First-principles data

crystal & symmetry & theory & theoretical E_gap [eV] \\
\hline
AlPd2Mn2Ti2Ge & P-4m2 & DFT-r2SCAN & 0.0 \\